Crystal; Case; Method; Remark; Isotropic ²⁷Al hyperfine coupling a [MHz]; Axial ²⁷Al hyperfine coupling b (A∥ = a + 2b) [MHz]
w-AlN; Pd_Al, charge +2, spin 1/2, about Cs symmetry, nucleus: Al with 4 N at 1.87 to 1.96 Å, 3.21 Å from the atom with the most spin, mean of 2 alike; PBEsol on HSE06 geometries; the isotropic part lacks core polarization; 4.80; 0.87